Calculated properties

PBE+D3(BJ) gives a 2D slab of MnBi2Te4 in No. 166 (thickness of 2 layers) (remark: not the ground state) an ionization potential of 4.54 eV.

PBE predicts that the (001) surface of GeSiO4 in P21/c (7.0 Å film) has an ionization potential of 7.13 eV.

PBEsol predicts that Pt2Al3Ga in No. 224 has a volume per atom of 17.1 Å³ per atom.

LAK predicts that SrAlSn in P63/mmc (remark: doubtful: it includes the strain energy of another functional's geometry) has a ΔEf of -0.40 eV per atom.

PBE predicts that the (10-10) surface of wurtzite InSb in P63mc (4.0 Å film) has a surface formation energy of 0.28 J m-2.

LDA predicts that SnGe3Se4 in No. 221 has a ΔEf of -0.25 eV per atom.

PBE+D3(BJ) predicts that InSb3Te6 in No. 160 has a DOS within ~0.4 eV of EF of 0.206 states/eV per atom.

r2SCAN gives the (010) surface of WMoC in Pna21 (6.1 Å film) a vacuum work function of 4.25 eV.

PBEsol predicts that the (001) surface of MnP-type NiSi in Pnma (13.8 Å film) has a DOS within ~0.2 eV of EF of 0.391 states/eV per atom.

PBE gives the (110) surface of Sc2InN3 in I4/mmm (6.9 Å film) a surface formation energy of 0.96 J m-2.

PBEsol+SOC gives a 2D slab of Zr3ClF5 an ionization potential of 4.16 eV.

SevenNet-0 (machine-learned potential) predicts that Li3Ga2AlS6 in No. 12 has a θD from elastic constants of 393.6 K.